With derived from r2SCAN and from diffusion Monte Carlo on cohesion (with LDA's fixed nodes), we obtain for Mg3TeO6 (R-3) a DMC cohesive energy density of 0.417 eV/Å³.
Calculations on SiTeS (C2/m) with derived from r2SCAN and from diffusion Monte Carlo on cohesion (with LDA's fixed nodes) yield a DMC cohesive energy density of 0.115 eV/Å³.